Task: estimate the DFT (PBEsol) result for S1 Te1 (No. 186).
Answer: D_calc 3.449 g/cm^3, average nearest-neighbor distance ⟨d_NN⟩ 2.614 Å, unit cell dimension a 4.399 Å, cell parameter along the c axis 9.172 Å and shortest Te–X distance (X any atom) 2.614 Å

Task: estimate the r2SCAN+D3(BJ) result for S5 Te1 V1 W2 (No. 156).
Answer: D_calc 6.909 g/cm^3, average nearest-neighbor distance ⟨d_NN⟩ 2.428 Å, unit cell dimension a 3.230 Å, cell parameter along the c axis 18.79 Å and average of the 6 shortest interatomic distances from the V site 2.369 Å

Q: What does DFT (PBEsol) give for rocksalt RbF (No. 225) (-1% strain applied along the [110] axis)?
A: The D_calc is 3.952 g/cm^3, the average nearest-neighbor distance ⟨d_NN⟩ is 2.797 Å, the minimum first-shell distance around F is 2.797 Å, the longest center-to-vertex distance in the F coordination polyhedron is 2.806 Å and the average Poisson strain is 0.296 %.
Experimentally, unstrained RbF (NaCl structure, Fm-3m) has a density of 3.8665 g/cm³.

Q: What does DFT (PBEsol) give for Gd2 S2 Te1 (No. 164)?
A: The D_calc is 6.435 g/cm^3, the average nearest-neighbor distance ⟨d_NN⟩ is 2.805 Å, the unit cell dimension a is 4.479 Å, the cell parameter along the c axis is 7.520 Å and the average of the 4 shortest interatomic distances from the Gd site is 2.708 Å.

Task: estimate the r2SCAN meta-GGA result for Hg4SSe2Te (R3m).
Answer: D_calc 7.700 g/cm^3, average nearest-neighbor distance ⟨d_NN⟩ 2.658 Å, unit cell dimension a 4.401 Å, cell parameter along the c axis 43.19 Å and average of the 4 shortest interatomic distances from the Hg site 2.700 Å

Q: What does r2SCAN meta-GGA give for Ge3 Ta3 W1 (No. 160)?
A: The D_calc is 13.41 g/cm^3, the average nearest-neighbor distance ⟨d_NN⟩ is 2.750 Å, the unit cell dimension a is 2.942 Å, the cell parameter along the c axis is 46.80 Å and the average of the 6 shortest interatomic distances from the Ge site is 2.763 Å.

Q: What does DFT (PBEsol) give for RbHfBr3 (P63/mmc)?
A: The D_calc is 5.547 g/cm^3, the average nearest-neighbor distance ⟨d_NN⟩ is 2.907 Å, the unit cell dimension a is 7.856 Å and the average of the 8 shortest interatomic distances from the Hf site is 2.762 Å.

Q: What does r2SCAN meta-GGA give for In2 Pd1 (No. 140)?
A: The D_calc is 9.074 g/cm^3, the average nearest-neighbor distance ⟨d_NN⟩ is 2.832 Å, the unit cell dimension a is 6.567 Å, the cell parameter along the c axis is 5.704 Å and the average of the 10 shortest interatomic distances from the Pd site is 2.836 Å.

Q: What does r2SCAN+D3(BJ) give for Sn2Ta2SSe7 (P3m1)?
A: The D_calc is 6.875 g/cm^3, the average nearest-neighbor distance ⟨d_NN⟩ is 2.627 Å, the unit cell dimension a is 3.648 Å, the cell parameter along the c axis is 24.82 Å and the average of the 6 shortest interatomic distances from the Sn site is 2.665 Å.

Q: What does HSE06 hybrid DFT give for Cs1 F6 La1 Pb1 (No. 159) (P3 ordered phase, 100% dissimilar pairs)?
A: The D_calc is 6.179 g/cm^3, the average nearest-neighbor distance ⟨d_NN⟩ is 2.467 Å, the unit cell dimension a is 6.859 Å and the cell parameter along the c axis is 7.822 Å.

Task: estimate the r2SCAN meta-GGA result for Pd3Ga (Pm-3m).
Answer: D_calc 10.98 g/cm^3, average nearest-neighbor distance ⟨d_NN⟩ 2.750 Å, unit cell dimension a 3.889 Å and average of the 12 shortest interatomic distances from the Ga site 2.750 Å

Q: What does r2SCAN meta-GGA give for Hg1 In7 (No. 225)?
A: The D_calc is 8.030 g/cm^3, the average nearest-neighbor distance ⟨d_NN⟩ is 3.324 Å, the unit cell dimension a is 9.401 Å and the average of the 12 shortest interatomic distances from the Hg site is 3.324 Å.

Task: estimate the r2SCAN meta-GGA result for C3 Ta2 V1 W1 (No. 160).
Answer: D_calc 13.13 g/cm^3, average nearest-neighbor distance ⟨d_NN⟩ 2.137 Å, unit cell dimension a 3.063 Å, cell parameter along the c axis 29.55 Å and average of the 3 shortest interatomic distances from the W site 2.097 Å

Q: What does r2SCAN+rVV10 give for Hf4 Se8 Te2 Ti1 (No. 156)?
A: The D_calc is 7.103 g/cm^3, the average nearest-neighbor distance ⟨d_NN⟩ is 2.673 Å, the unit cell dimension a is 3.757 Å, the cell parameter along the c axis is 31.54 Å and the average of the 6 shortest interatomic distances from the Ti site is 2.602 Å.

Task: estimate the HSE06 hybrid DFT result for Ge1 O4 Zr1 (No. 119).
Answer: D_calc 5.122 g/cm^3, average nearest-neighbor distance ⟨d_NN⟩ 1.920 Å, unit cell dimension a 3.814 Å, cell parameter along the c axis 10.15 Å and average of the 6 shortest interatomic distances from the Zr site 2.071 Å

Q: What does r2SCAN+D3(BJ) give for Mo2 Nb1 S8 Zr1 (No. 187)?
A: The D_calc is 4.535 g/cm^3, the average nearest-neighbor distance ⟨d_NN⟩ is 2.461 Å, the unit cell dimension a is 3.304 Å, the cell parameter along the c axis is 24.49 Å and the average of the 6 shortest interatomic distances from the Nb site is 2.464 Å.